First-principles data

crystal  symmetry  system  theory  remark  result
reaction Hf(NH3)CpCl2* → Hf(HCl)(NH2)CpCl* on Hf/N-terminated HfN(100)  -  -  r2SCAN+rVV10//rev-vdW-DF2  this method puts whole depositions too far uphill  reaction energy relative to isolated adsorbed species, without coadsorbate interactions 1.10 eV
YCoSi2  Cmcm  monocrystalline with (010) top facet, current flow in the plane of that facet and normal to [001], zero surface specularity  r2SCAN + a Boltzmann size-effect model  not checked against measurements; its bulk resistivity comes from a calculation that missed its lab check  thin-film resistivity at 295 K and 5 nm thickness 25.7 micro-ohm cm; thin-film resistivity at 295 K and 10 nm thickness 22.7 micro-ohm cm; thin-film resistivity at 295 K and 20 nm thickness 21.4 micro-ohm cm
baddeleyite-type hafnium(IV) oxide  -  complex of Sn on the Hf site and the H interstitial, total spin moment of 0 μB in the -1 charge state and 1 μB in the -2 charge state, with a metastable structure in the -2 charge state  r2SCAN  one charge is never the lowest (negative U); the pair isn't bound at some charges; such energies were too low in their lab check  vertical photoionization energy for electron emission from charge state -2 1.34 eV
ordered Mg0.125Zn0.875Se  F-43m  Ca on the Mg site, ordered structure, atoms exchanged with the bulk elements  r2SCAN with HSE06 band edges  not checked against measurements  defect formation energy E^f for a mid-gap Fermi level -0.37 eV; stable charge state q at midgap EF 0.00 e
gallium mononitride  -  complex of As on the N site and P on the N site, charge +1, spin 1/2, about C1 symmetry, nucleus: Ga with 3 N at 1.92 Å and 1 As at 2.35 Å, 2.35 Å from the atom with the most spin  HSE06  the isotropic part lacks core polarization  ⁶⁹Ga A-tensor eigenvalue of least magnitude 43.8 MHz; middle principal value of A(⁶⁹Ga) by magnitude 44.8 MHz; ⁶⁹Ga A-tensor eigenvalue of largest magnitude 127 MHz
ferroelectric o-phase (Pca21) Hf0.5Zr0.5O2 (001) layer between two grounded W (110) contacts  -  film of 8 cation layers, cation-ordered alloy, lattice-matched bcc W, sharp interfaces and a single domain, cubic fluorite as the P = 0 reference, upward polarization, one extra O atom between bottom-counted cation planes 7 and 8, areal density (1/79) Å⁻², no net charge in the cell, plane numbering starting at the interface P points away from  r2SCAN+rVV10  not checked against measurements  out-of-plane polar displacement of cations relative to anions in cation layer 2 0.30 angstrom; out-of-plane polar displacement of cations relative to anions in cation layer 3 0.31 angstrom; out-of-plane polar displacement of cations relative to anions in cation layer 4 0.32 angstrom; out-of-plane polar displacement of cations relative to anions in cation layer 5 0.32 angstrom; out-of-plane polar displacement of cations relative to anions in cation layer 6 0.33 angstrom; out-of-plane polar displacement of cations relative to anions in cation layer 7 0.33 angstrom
aqueous-phase ligand substitution [VO(H2O)5]²⁺ + C3H2O4²⁻ → [VO(C3H2O4)(H2O)3] + 2 H2O  -  ligand, in any protonation state: malonate  PBE0-D3(BJ)/SMD//B3LYP-D4 with 12 explicit outer waters  the same calculation in ωB97M-V/SMD missed its lab check; the method's mean absolute error on like measurements is 3.3 log units; a structure keeps a stray imaginary mode  binding constant expressed as log10 K at 25 °C 11.8
initially clean SrO-ended tetragonal SrTiO3(001) slab in which 5.0 O nm⁻² have each been replaced by 2 Br  -  simulation cell with a 1.21 nm² cross-section parallel to the surface  RPBE//r2SCAN+rVV10  a rebuilt layer, which a real surface needn't reach  shift of the vacuum level from the unmodified surface, relative to the potential deep in the slab 2.25 eV
Si impurity at the fcc-Al Σ13(510)[001] STGB  -  one segregated atom for every 1.22 nm² of boundary  RPBE  the same calculation in r2SCAN missed its lab check  minimum segregation energy over all sites, relative to a substitutional site in bulk Al (negative if bound) -0.34 eV
an extra B atom in amorphous Al60Ti40  -  in one cell, at the most stable site, with nearby atoms Al 2.19, Al 2.23, Ti 2.31, Ti 2.32, Al 2.37, Ti 2.38, Ti 2.60 Å away  r2SCAN  a learned potential made the glass  ν_min of the three B modes (host fixed) 325 cm-1; second-highest of the three vibrational frequencies of B in the frozen host 480 cm-1; vibrational frequency ν_max of B (highest of 3 modes, fixed host) 523 cm-1
α-Al2O3  R-3c  C on Al's site next to Cl on O's site, in its lowest form at each charge  HSE06  the supercell may bias an open shell's anisotropy; not checked against measurements  variation in defect formation energy with Fermi level at the top of the valence band, charge state +1, isotropic volume change of -1.5% 255 meV; variation in defect formation energy with Fermi level at the top of the valence band, charge state +1, isotropic volume change of +1.5% -260 meV; E_form(ε_biax = -2%) − E_form(ε_biax = 0), (001) plane, q = +1, EF = EV 629 meV; E_form(ε_biax = +2%) − E_form(ε_biax = 0), (001) plane, q = +1, EF = EV -479 meV; formation enthalpy change of the defect in charge state +1 with uniaxial loading along [100] to -1% strain, preferred orientation, Fermi energy at the valence-band edge 65 meV; formation enthalpy change of the defect in charge state +1 with uniaxial loading along [100] to +1% strain, preferred orientation, Fermi energy at the valence-band edge -124 meV
extra Ag atom in OSG (SiCOH) in which one quarter of the bridges are CH2  -  midgap Fermi level  HSE06 on r2SCAN geometries  not checked against measurements; the glass is a bond-switching model  preferred charge state 1 e
4H-carborundum  -  complex of Al on the Si site and Mg on the Si site, 4H polytype, charge 0, spin 3/2, on the hexagonal site of Si and the quasi-cubic site of Si, about Cs symmetry, nucleus: C with 3 Si at 1.85 Å and 1 Al at 1.99 Å, 3.03 Å from the atom with the most spin  DD-PBE0 on HSE06 geometries  -  ¹³C isotropic hyperfine parameter a_iso 5.24 MHz; ¹³C anisotropic hyperfine parameter b (A∥ = a + 2b) 2.65 MHz; N↑ − N↓ in the atom's Voronoi cell 0.077 electrons
amorphous In-Zn-O with In:Zn = 1:5  -  Zn atom (bonded to 5 O at 1.95 to 2.49 Å), quenched structure 6, no defects  r2SCAN with semicore states  such values missed their lab check; a learned potential made the glass; the sign means little, as η is near 1  ⁶⁷Zn quadrupolar coupling constant C_Q -16.2 MHz
breakup of surface-bound Ru(CH2CHCHCH2)(CO)3 into adsorbed Ru(CO)3 and CH2CHCHCH2 fragments on the (0001) face of ruthenium already carrying 7.5 NH per square nanometer  -  1.59 nm² of surface per periodic cell  harmonic transition-state theory on rev-vdW-DF2  this method missed its lab check on clean surfaces' barriers; the layer has a lower arrangement that the search missed; no saddle, and the path may rise further; may be too fast, as any rise to the separated fragments isn't counted  log10 of the reactive sticking probability at 300 °C, assuming no blocking by the layer 0.0
amorphous In-Zn-O with In:Zn = 1:2  -  O atom (bonded to 1 In and 3 Zn; 3.52 Å from the defect) at an O vacancy (charge +2; the missing O was bonded to 5 Zn; nearest metals Zn at 2.0 Å, Zn at 2.1 Å, Zn at 2.1 Å, Zn at 2.5 Å and Zn at 2.5 Å)  r2SCAN  not checked against measurements; a learned potential made the glass; includes a lasting rearrangement of the glass; without the cell's charged background, about 0.2 eV higher per unit of positive charge; with the core hole its sign may differ  O 1s BE shift (initial state only) vs. mean O BE of the defect-free film -0.51 eV; initial-state chemical shift of the O 1s XPS binding energy from the same atom's defect-free value -0.44 eV